First-principles data

HSE06 on r²SCAN geometries predicts that a Zn atom (bonded to 4 O; 3.44 Å from the defect) at interstitial H (charge -1; as H on metal; nearest metals Zn at 1.7 Å, In at 1.9 Å, Ga at 3.1 Å, Ga at 3.4 Å and Zn at 3.4 Å) in a-InGaZnO4 at a low density of 5.53 g/cm³ (remark: such values missed their lab check; a learned potential made the glass; usually not the lowest form at this charge) has a ⁶⁷Zn NMR quadrupolar coupling parameter C_Q of 19.1 MHz. HSE06 on r²SCAN geometries gives a Zn atom (bonded to 4 O; 3.94 Å from the defect) at interstitial H (charge -1; as a hydroxyl; nearest metals In at 2.5 Å, In at 2.6 Å, In at 2.8 Å, Zn at 2.8 Å and Ga at 3.0 Å) in amorphous oxide with a metal composition of In:Ga:Zn = 1:1:2 (remark: such values missed their lab check; a learned potential made the glass; metals trap two of the electrons, and in HSE06 such forms are almost never as stable as charge +1; includes a lasting rearrangement of the glass) a ⁶⁷Zn NMR quadrupolar coupling parameter C_Q of 28.4 MHz. r²SCAN predicts that a Zn atom (bonded to 4 O; 3.93 Å from the defect) (the lower in coupling of 2 such) at an O vacancy holding one H (charge +1; as H on metal; the missing O was bonded to 1 In and 3 Zn; nearest metals Zn at 1.9 Å, Zn at 1.9 Å, Zn at 2.5 Å, In at 2.7 Å and In at 3.3 Å) in amorphous In-Zn-O with In:Zn = 1:3 (remark: such values missed their lab check; a learned potential made the glass; the structure isn't a minimum in HSE06) has a ⁶⁷Zn NMR quadrupolar coupling parameter C_Q of -25.5 MHz and an EFG asymmetry parameter η of 0.40. HSE06 on r²SCAN geometries predicts that a Zn atom (bonded to 4 O; 3.67 Å from the defect) at interstitial H (charge -1; as a hydroxyl; nearest metals Zn at 2.4 Å, Ga at 2.4 Å, Zn at 2.6 Å, Ga at 2.9 Å and Zn at 3.2 Å) in amorphous oxide with a metal composition of In:Ga:Zn = 1:3:6 (remark: such values missed their lab check; a learned potential made the glass; it may ionize in a larger cell; metals trap two of the electrons, and in HSE06 such forms are almost never as stable as charge +1) has a ⁶⁷Zn NMR quadrupolar coupling parameter C_Q of 35.0 MHz. LAK on r²SCAN geometries gives a Zn atom (bonded to 4 O and 1 H; to 4 O without the defect; 1.98 Å from the defect) at interstitial H (charge -1; as H on metal; nearest metals Zn at 1.6 Å, Zn at 2.0 Å, Zn at 2.5 Å, Zn at 2.7 Å and Zn at 3.1 Å) in amorphous oxide with a metal composition of In:Ga:Zn = 1:1:4 (remark: such values missed their lab check; a learned potential made the glass; usually not the lowest form at this charge) a ⁶⁷Zn NMR quadrupolar coupling parameter C_Q of -14.2 MHz.